Simulation summary

## bare (110)-oriented RuO2 surface, ordered monolayer of the thiol C4H10S (R-SH → RS* + H*, R = butyl, H* on a surface anion), areal density 3.4 nm⁻², 2-molecule supercell
BEEF-vdW on rev-vdW-DF2 geometries results
remark: this kind of calculation missed its lab check; r2SCAN+rVV10's magnetism here may be an artefact; such changes were mostly too negative; without spin, though the layer may be magnetic
change in work function on coating: -0.75 eV